1. migration of the H atom deeper into Mo at its (100) surface, adsorbed hydrogen at 10.1 atoms per nm² (8 per cell), only the most loosely bound atom leaving the adlayer, from its most favorable surface site to its most favorable site at most 2.15 Å below the surface: r2SCAN+rVV10 on rescaled rev-vdW-DF2 geometries (remark: not checked against measurements; the saddle leads to a state with another adatom moved) overall barrier (without zero-point energy) 0.89 eV